Computed values

Q: What does DFT (r2SCAN) give for Al3Au2NiZrSc2 [Amm2, orthorhombic]?
A: The imaginary dielectric function ε_2 (interband only) at 3 eV is 12 and the imaginary dielectric function ε_2 (interband only) at 5 eV is 8.5.

Task: estimate the DFT (r2SCAN) result for PdYGe3 [P2/m, monoclinic].
Answer: imaginary dielectric function ε_2 (interband only) at 0.5 eV 48, imaginary dielectric function ε_2 (interband only) at 0.75 eV 39, imaginary dielectric function ε_2 (interband only) at 1 eV 32, imaginary dielectric function ε_2 (interband only) at 1.25 eV 23, imaginary dielectric function ε_2 (interband only) at 1.5 eV 20 and imaginary dielectric function ε_2 (interband only) at 2 eV 20

Task: estimate the DFT (r2SCAN) result for VNi6Cu2 [P-62m].
Answer: imaginary dielectric function ε_2 (interband only) at 0.5 eV 84, imaginary dielectric function ε_2 (interband only) at 0.75 eV 82, imaginary dielectric function ε_2 (interband only) at 1 eV 57, imaginary dielectric function ε_2 (interband only) at 1.25 eV 50, imaginary dielectric function ε_2 (interband only) at 1.5 eV 39 and imaginary dielectric function ε_2 (interband only) at 2 eV 29

Q: What does DFT (r2SCAN) give for Ca5Si3 [I4/mcm]?
A: The imaginary dielectric function ε_2 (interband only) at 3 eV is 12 and the imaginary dielectric function ε_2 (interband only) at 5 eV is 5.6.

Q: What does DFT (r2SCAN) give for ordered Zr0.5Ti0.5Mn [P4/mmm, tetragonal]?
A: The imaginary dielectric function ε_2 (interband only) at 0.5 eV is 42, the imaginary dielectric function ε_2 (interband only) at 0.75 eV is 26, the imaginary dielectric function ε_2 (interband only) at 1 eV is 22, the imaginary dielectric function ε_2 (interband only) at 1.25 eV is 19, the imaginary dielectric function ε_2 (interband only) at 1.5 eV is 15 and the imaginary dielectric function ε_2 (interband only) at 2 eV is 11.

Task: estimate the DFT (r2SCAN) result for IrRh2Y4 [R-3m, rhombohedral].
Answer: imaginary dielectric function ε_2 (interband only) at 0.5 eV 44, imaginary dielectric function ε_2 (interband only) at 0.75 eV 33, imaginary dielectric function ε_2 (interband only) at 1 eV 38, imaginary dielectric function ε_2 (interband only) at 1.25 eV 31, imaginary dielectric function ε_2 (interband only) at 1.5 eV 26 and imaginary dielectric function ε_2 (interband only) at 2 eV 15

Q: What does DFT (r2SCAN) give for MoSi [P4/nmm, tetragonal]?
A: The imaginary dielectric function ε_2 (interband only) at 0.5 eV is 46, the imaginary dielectric function ε_2 (interband only) at 0.75 eV is 30, the imaginary dielectric function ε_2 (interband only) at 1 eV is 22, the imaginary dielectric function ε_2 (interband only) at 1.25 eV is 21, the imaginary dielectric function ε_2 (interband only) at 1.5 eV is 27 and the imaginary dielectric function ε_2 (interband only) at 2 eV is 29.

Q: What does DFT (r2SCAN) give for In2CaGe2 [P-3m1, trigonal]?
A: The imaginary dielectric function ε_2 (interband only) at 0.5 eV is 14, the imaginary dielectric function ε_2 (interband only) at 0.75 eV is 4.8, the imaginary dielectric function ε_2 (interband only) at 1 eV is 3.0, the imaginary dielectric function ε_2 (interband only) at 1.25 eV is 4.8, the imaginary dielectric function ε_2 (interband only) at 1.5 eV is 11 and the imaginary dielectric function ε_2 (interband only) at 2 eV is 24.

Q: What does DFT (r2SCAN) give for L12 Pt3Cu [Pm-3m]?
A: The imaginary dielectric function ε_2 (interband only) at 3 eV is 9.9 and the imaginary dielectric function ε_2 (interband only) at 5 eV is 4.3.

Task: estimate the DFT (r2SCAN) result for Sn4AuAg [I-4m2, tetragonal].
Answer: imaginary dielectric function ε_2 (interband only) at 3 eV 6.1 and imaginary dielectric function ε_2 (interband only) at 5 eV 3.6

Task: estimate the DFT (r2SCAN) result for TiMoPt2 [P4/mmm].
Answer: imaginary dielectric function ε_2 (interband only) at 3 eV 20 and imaginary dielectric function ε_2 (interband only) at 5 eV 11

Task: estimate the DFT (r2SCAN) result for SnPd4Mg5 [P4/mmm, tetragonal].
Answer: imaginary dielectric function ε_2 (interband only) at 3 eV 5.9 and imaginary dielectric function ε_2 (interband only) at 5 eV 4.0

Task: estimate the DFT (r2SCAN) result for AlNbHf10Sb4 [I422, tetragonal].
Answer: imaginary dielectric function ε_2 (interband only) at 3 eV 14 and imaginary dielectric function ε_2 (interband only) at 5 eV 9.6

Task: estimate the DFT (r2SCAN) result for ordered W0.2Mo0.8 [I4/m, tetragonal].
Answer: imaginary dielectric function ε_2 (interband only) at 0.5 eV 19, imaginary dielectric function ε_2 (interband only) at 0.75 eV 21, imaginary dielectric function ε_2 (interband only) at 1 eV 21, imaginary dielectric function ε_2 (interband only) at 1.25 eV 19, imaginary dielectric function ε_2 (interband only) at 1.5 eV 21 and imaginary dielectric function ε_2 (interband only) at 2 eV 30

Task: estimate the DFT (r2SCAN) result for InAuHf2 [P4/mmm, tetragonal].
Answer: imaginary dielectric function ε_2 (interband only) at 3 eV 12 and imaginary dielectric function ε_2 (interband only) at 5 eV 9.7

Q: What does DFT (r2SCAN) give for Co9SmSi4 [I4/mcm, tetragonal]?
A: The imaginary dielectric function ε_2 (interband only) at 3 eV is 11 and the imaginary dielectric function ε_2 (interband only) at 5 eV is 9.3.

Task: estimate the DFT (r2SCAN) result for Zn2Ag2CaBa [P-3m1, trigonal].
Answer: imaginary dielectric function ε_2 (interband only) at 0.5 eV 71, imaginary dielectric function ε_2 (interband only) at 0.75 eV 30, imaginary dielectric function ε_2 (interband only) at 1 eV 29, imaginary dielectric function ε_2 (interband only) at 1.25 eV 25, imaginary dielectric function ε_2 (interband only) at 1.5 eV 19 and imaginary dielectric function ε_2 (interband only) at 2 eV 11

Task: estimate the r2SCAN+rVV10 result for Bi4InLa2 [P-4m2, tetragonal].
Answer: imaginary dielectric function ε_2 (interband only) at 3 eV 17 and imaginary dielectric function ε_2 (interband only) at 5 eV 7.3

Q: What does DFT (r2SCAN) give for Zn2La2Ca [Cmcm, orthorhombic]?
A: The imaginary dielectric function ε_2 (interband only) at 0.5 eV is 92, the imaginary dielectric function ε_2 (interband only) at 0.75 eV is 62, the imaginary dielectric function ε_2 (interband only) at 1 eV is 42, the imaginary dielectric function ε_2 (interband only) at 1.25 eV is 32, the imaginary dielectric function ε_2 (interband only) at 1.5 eV is 27 and the imaginary dielectric function ε_2 (interband only) at 2 eV is 18.

Task: estimate the DFT (r2SCAN) result for Sn2Au9Ba3 [Immm, orthorhombic].
Answer: imaginary dielectric function ε_2 (interband only) at 3 eV 7.0 and imaginary dielectric function ε_2 (interband only) at 5 eV 5.6

Task: estimate the DFT (r2SCAN) result for AgBaGe2 [Cmcm, orthorhombic].
Answer: imaginary dielectric function ε_2 (interband only) at 0.5 eV 4.8, imaginary dielectric function ε_2 (interband only) at 0.75 eV 5.9, imaginary dielectric function ε_2 (interband only) at 1 eV 11, imaginary dielectric function ε_2 (interband only) at 1.25 eV 18, imaginary dielectric function ε_2 (interband only) at 1.5 eV 21 and imaginary dielectric function ε_2 (interband only) at 2 eV 14

Task: estimate the DFT (r2SCAN) result for AlZnCu2Pt2Ti2 [P-4m2, tetragonal].
Answer: imaginary dielectric function ε_2 (interband only) at 0.5 eV 9.3, imaginary dielectric function ε_2 (interband only) at 0.75 eV 4.1, imaginary dielectric function ε_2 (interband only) at 1 eV 25, imaginary dielectric function ε_2 (interband only) at 1.25 eV 44, imaginary dielectric function ε_2 (interband only) at 1.5 eV 30 and imaginary dielectric function ε_2 (interband only) at 2 eV 20

Task: estimate the DFT (r2SCAN) result for ZnIrCaGe2 [I-4m2, tetragonal].
Answer: imaginary dielectric function ε_2 (interband only) at 0.5 eV 52, imaginary dielectric function ε_2 (interband only) at 0.75 eV 39, imaginary dielectric function ε_2 (interband only) at 1 eV 30, imaginary dielectric function ε_2 (interband only) at 1.25 eV 22, imaginary dielectric function ε_2 (interband only) at 1.5 eV 14 and imaginary dielectric function ε_2 (interband only) at 2 eV 9.3

Task: estimate the DFT (r2SCAN) result for RhHf6As2 [P-62m, hexagonal].
Answer: imaginary dielectric function ε_2 (interband only) at 3 eV 14 and imaginary dielectric function ε_2 (interband only) at 5 eV 11

Q: What does r2SCAN+rVV10 give for In2Cs3Cl7 [I4/mmm, tetragonal]?
A: The imaginary dielectric function ε_2 (interband only) at 3 eV is 0.00 and the imaginary dielectric function ε_2 (interband only) at 5 eV is 1.4.

Task: estimate the DFT (r2SCAN) result for Pt9Sc5Si7 [P-6, hexagonal].
Answer: imaginary dielectric function ε_2 (interband only) at 3 eV 15 and imaginary dielectric function ε_2 (interband only) at 5 eV 9.6

Q: What does DFT (r2SCAN) give for Ir2CaSi2 [P4/nmm, tetragonal]?
A: The imaginary dielectric function ε_2 (interband only) at 3 eV is 10 and the imaginary dielectric function ε_2 (interband only) at 5 eV is 6.0.

Task: estimate the DFT (r2SCAN) result for PtPd4Sc5 [P4/mmm, tetragonal].
Answer: imaginary dielectric function ε_2 (interband only) at 0.5 eV 9.2, imaginary dielectric function ε_2 (interband only) at 0.75 eV 8.0, imaginary dielectric function ε_2 (interband only) at 1 eV 15, imaginary dielectric function ε_2 (interband only) at 1.25 eV 9.1, imaginary dielectric function ε_2 (interband only) at 1.5 eV 6.8 and imaginary dielectric function ε_2 (interband only) at 2 eV 4.8

Q: What does DFT (r2SCAN) give for AlAu4Cu3 [I4/mmm, tetragonal]?
A: The imaginary dielectric function ε_2 (interband only) at 0.5 eV is 65, the imaginary dielectric function ε_2 (interband only) at 0.75 eV is 29, the imaginary dielectric function ε_2 (interband only) at 1 eV is 10, the imaginary dielectric function ε_2 (interband only) at 1.25 eV is 5.1, the imaginary dielectric function ε_2 (interband only) at 1.5 eV is 3.0 and the imaginary dielectric function ε_2 (interband only) at 2 eV is 3.3.

Task: estimate the DFT (r2SCAN) result for AgAu5 [Amm2].
Answer: imaginary dielectric function ε_2 (interband only) at 3 eV 7.2 and imaginary dielectric function ε_2 (interband only) at 5 eV 4.4

Task: estimate the DFT (r2SCAN) result for Ga5Zn2Ag4 [C2/m, monoclinic].
Answer: imaginary dielectric function ε_2 (interband only) at 3 eV 9.5 and imaginary dielectric function ε_2 (interband only) at 5 eV 3.2

Task: estimate the DFT (r2SCAN) result for Ru2MnTi [P4/mmm, tetragonal].
Answer: imaginary dielectric function ε_2 (interband only) at 3 eV 26 and imaginary dielectric function ε_2 (interband only) at 5 eV 14